Crystal  System  Theory  Remark  Result
isolated neutral W–Ir atom pair  lowest electronic state found, unrestricted calculation  scalar-relativistic Hartree-Fock  unlike r2SCAN's  number of unpaired electrons (nα − nβ) at r = 1 Å 5; number of unpaired electrons (nα − nβ) at r = 1.1 Å 5
an isolated pair of neutral Ca and Zn atoms  lowest electronic state found, spin-unrestricted  scalar-relativistic r2SCAN  -  number of unpaired electrons (nα − nβ) at r = 1.1 Å 2; number of unpaired electrons (nα − nβ) at r = 1.2 Å 2; number of unpaired electrons (nα − nβ) at r = 1.3 Å 2; number of unpaired electrons (nα − nβ) at r = 1.4 Å 2; number of unpaired electrons (nα − nβ) at r = 1.5 Å 2; number of unpaired electrons (nα − nβ) at r = 1.6 Å 2